DFT results

## HfZr3Mn8 [R3m]
DFT (r2SCAN) results
site moments (Hf): -0.17 μB

## PuGa₂ [P6/mmm, #191]
DFT (r2SCAN) results
absorption of a small sphere in water (400 to 700 nm): 12 μm²/μm³
absorption of a small sphere in water (700 to 1350 nm): 5.2 μm²/μm³

## RbTlCuBr6 [P1]
r²SCAN+U+rVV10 results
nearest neighbours (Cu–Br): 2.44 Å
nearest neighbours (Tl–Br): 2.62 Å
nearest neighbours (Rb–Br): 3.34 Å

## V₃O₅F [P2₁, #4]
r²SCAN+U results
mean Bader basin volume (V): 7.3 Å³
mean Bader basin volume (O): 11.8 Å³
mean Bader basin volume (F): 11.0 Å³